Computed values

At the PET-OMat, anharmonic (SCPH), on a structure that the potential relaxed and DFT didn't level, cubic iron vanadium oxide FeVO4 (F-43m) (temperature: 300) shows a lowest static phonon frequency in the supercell at 300 K (SCPH, machine-learned potential) of 20 cm-1, a static ω of the softest cell-doubling phonon (T = 300 K, SCPH, ML potential) of 20 cm-1, a degree of anharmonicity at 300 K with zero-point vibrations included (SCPH, ML potential) of 0.27, a vibrational free energy at 300 K from SCPH with a machine-learned potential of 33.6 meV/atom, a temperature above which the structure is dynamically stable by SCPH with a machine-learning interatomic potential of 0.0 K and a σ^A (300 K, SCPH, MLIP, no zero-point motion) of 0.30.